| Crystal | System | Theory | Remark | Site energy relative to the O-site mean in charge state +1 [eV] |
|---|---|---|---|---|
| interstitial H in amorphous InGaZnO4 of low density (5.53 g/cm³) | mean over O sites bonded to 1 In + 2 Ga + 1 Zn | r²SCAN | a learned potential made the glass; not checked against measurements | 0.22 |